Simulation summary

| Formula | System | Method | Remark | Result |
|---|---|---|---|---|
| sublimation 1/2 Al2(C5H8N3)2(Me)4(s) → AlC7H14N3(g) (C5H8N3 has SMILES C1CN2CC[N-]C2=N1) | molecular solid, space group P-1, 2 f.u. per primitive cell, ordered approximation to the disordered crystal | PBE0-D4//rev-vdW-DF2 | the same calculation in rev-vdW-DF2 missed its lab check on differences between like compounds | static sublimation energy (no vibrations) 204.1 kJ/mol; sublimation enthalpy at 298 K (estimated as the static energy minus 2RT) 199.2 kJ/mol |
| solid Cu(C7H11N2)(C5H12Si) (C7H11N2 has SMILES CC([NH-])=CC1=NCCC1, C5H12Si has SMILES C=C[Si](C)(C)C) | molecular solid crystallizing in P21/c, primitive cell containing 4 formula units | r2SCAN-D4//rev-vdW-DF2 | the same calculation in rev-vdW-DF2 missed its lab check on differences between like compounds | static sublimation energy (no vibrations) 105.4 kJ/mol; sublimation enthalpy at 298 K 100.6 kJ/mol; D4 dispersion part of the static sublimation energy 71.5 kJ/mol |
| solid Zn(tmeda)(C3H9SeSi)2 (C3H9SeSi has SMILES C[Si](C)(C)[Se-]) | molecular solid, space group P21/c, 4 f.u. per primitive cell, ordered approximation to the disordered crystal | rev-vdW-DF2 | this method missed its lab check on differences between like compounds; this functional's sublimation energies depend on the pseudopotentials | static sublimation energy (no vibrations) 139.5 kJ/mol; sublimation enthalpy at 298 K (estimated as the static energy minus 2RT) 134.6 kJ/mol; energy to separate the crystal into unrelaxed molecules 147.5 kJ/mol; energy change of a free molecule on relaxing from its shape in the crystal -7.9 kJ/mol |
| solid In(CH2tBu)2(acac) (CH2tBu has SMILES CC(C)(C)[CH2-]) | molecular solid crystallizing in P-1, primitive cell containing 2 formula units | r2SCAN+rVV10//rev-vdW-DF2 | the same calculation in rev-vdW-DF2 missed its lab check on differences between like compounds | static sublimation energy (no vibrations) 129.8 kJ/mol; sublimation enthalpy at 298 K 124.9 kJ/mol |
| solid-state Ga(C$_{7}$H$_{13}$N)(N$_{3}$)H$_{2}$ whose C$_{7}$H$_{13}$N unit is written C$_{1}$CN$_{2}$CCC$_{1}$CC$_{2}$ in SMILES | molecular solid, space group P21/c, 8 f.u. per primitive cell, ordered approximation to the disordered crystal | r2SCAN-D4//rev-vdW-DF2 | the same calculation in rev-vdW-DF2 missed its lab check on differences between like compounds | static sublimation energy (no vibrations) 105.9 kJ/mol; sublimation enthalpy at 298 K (estimated as the static energy minus 2RT) 101.0 kJ/mol; D4 dispersion part of the static sublimation energy 51.8 kJ/mol |
| solid Ti(C16H22N2Si)(NMe2)2 (C16H22N2Si has SMILES Cc1c(C)c(C)[c-]([Si](C)(C)[N-]c2ccccn2)c1C) | molecular crystal, space group P21/c, 4 formula units per primitive cell | PBE0-D4//rev-vdW-DF2 | the same calculation in rev-vdW-DF2 missed its lab check on differences between like compounds | static sublimation energy (no vibrations) 119.9 kJ/mol; sublimation enthalpy at 298 K (estimated as the static energy minus 2RT) 114.9 kJ/mol; D4 dispersion part of the static sublimation energy 135.5 kJ/mol |
| solid Sb4O6 (SMILES [O]1[Sb]2[O][Sb]3[O][Sb]1[O][Sb]([O]2)[O]3) | molecular crystal, space group Fd-3m, 2 formula units per primitive cell | PBE0-D4//rev-vdW-DF2 | the same calculation in rev-vdW-DF2 missed its lab check on differences between like compounds | static sublimation energy (no vibrations) 245.5 kJ/mol; sublimation enthalpy at 298 K 242.2 kJ/mol; D4 dispersion part of the static sublimation energy 177.1 kJ/mol |
| sublimation Al2(C4H11N2)2(Me)4(s) → Al2(C4H11N2)2(Me)4(g) (C4H11N2 has SMILES CC(C)(C)N[NH-]) | molecular crystal, space group Pca21, 4 formula units per primitive cell, hypothetical packing copied from the Ga analogue, an ordered model of a disordered crystal | PBE0-D4//rev-vdW-DF2 | the same calculation in rev-vdW-DF2 missed its lab check on differences between like compounds | static sublimation energy (no vibrations) 100.5 kJ/mol; sublimation enthalpy at 298 K (estimated as the static energy minus 2RT) 95.5 kJ/mol; D4 dispersion part of the static sublimation energy 116.4 kJ/mol |